Simulation summary

ωB97X-D3(BJ) gives the vapor-phase conversion of HfF4 and BBr3 into HfBrF3 and BBr2F by exchange of ligands a Hf-Br distance (new bond in the first product) of 2.48 Å, a Hf-Br Mayer bond order (new bond in the first product) of 1.06, a Hirshfeld charge on the Hf in the first product of 0.93 e, a B-F distance (new bond in the second product) of 1.31 Å, a B-F Mayer bond order (new bond in the second product) of 1.29 and a Hirshfeld charge on the B in the second product of 0.20 e.